Calculations on K₂Rb₂SeSO₆ in #156 with LDA (remark: doubtful) yield an electron band mass of 2.96 mₑ.
With MS2, we obtain for magnesium thallium selenide (MgTl₂Se₄) in #111 an electron band mass of 0.10 mₑ.